DFT results

According to LAK ΔSCF on r2SCAN geometries, an O atom (of a hydroxyl; neighbours Zn at 1.96 Å (which has 4 O), In at 2.17 Å (6 O); H at 0.983 Å; 0.98 Å from the defect) at interstitial H (charge +1; as a hydroxyl; nearest metals Zn at 2.3 Å, Ga at 2.4 Å, In at 2.5 Å, In at 2.8 Å and Zn at 3.0 Å) in amorphous InGaZnO4 cooled from the melt at 3 K/ps (remark: a learned potential made the glass; includes a lasting rearrangement of the glass; without the cell's charged background, about 0.2 eV higher per unit of positive charge) has a core-level O 1s binding-energy shift (relative to its element's mean in the defect-free film) of 0.97 eV.